Simulation summary

When the boron-vacancy pair (B<sub>Si</sub>–V<sub>C</sub>) in 4H-SiC (P6<sub>3</sub>mc) (4H polytype, charge 0, spin 1/2, on the hexagonal site of C and the quasi-cubic site of Si, about Cs symmetry, nucleus: C with 4 Si at 1.87 to 1.88 Å, 1.88 Å from the atom with the most spin) is calculated with HSE06, the ¹³C isotropic hyperfine parameter a<sub>iso</sub> is 14.0 MHz, the dipolar ¹³C hyperfine coupling constant T (A∥ = a<sub>iso</sub> + 2T) is 3.59 MHz, the ∫(ρ↑ − ρ↓) dV over the atom's Voronoi cell is 0.039 electrons, the local s-channel spin population (PAW-sphere projection) is 0.002 electrons and the PAW-sphere p spin population of the atom is 0.014 electrons.

When the 180-degree domain wall lying in (010) in ferroelectric Pca21 Hf<sub>0.125</sub>Zr<sub>0.875</sub>O<sub>2</sub> (wall without reversal of the tetragonal pattern, polar layer facing polar layer, one random supercell of 216 sites) is calculated with PBEsol on r2SCAN+rVV10 geometries (remark: not checked against measurements; a lower form on the path isn't counted), the domain wall energy density is 308 mJ/m² and the mean barrier for the wall to move one step, held flat (with oxygen staying in its cation tetrahedron) is 19 mJ/m².